DFT results

crystal	space group	case	method	result	experimental value
Nb₂O₃	C2/c, #15	-	r²SCAN	total magnetic moment per atom 0.00 μB/atom	-
Sr2HoOsO6	I4/m	neutral O vacancy, O-rich	r²SCAN	E_f 5.24 eV	-
Pt₃Ge	R3̄, #148	-	r²SCAN	average volume per atom 16.1 A^3/atom	-
C15 ZrFe2	Fd-3m	-	GGA-PBEsol	total magnetic moment per atom 0.97 μB/atom	saturation moment per atom 1.04 μB (cubic Laves, polycrystal, 4.2 K, saturation magnetization)